Calculated properties

crystal & case & functional & valence band maximum below the vacuum level [eV] \\
\hline
B1 NaBr(001) & 5.9 Å thick film & r²SCAN & 6.83 \\
Bi4Sb2Te9 & sheet & vdW-DF-C09 & 5.23 \\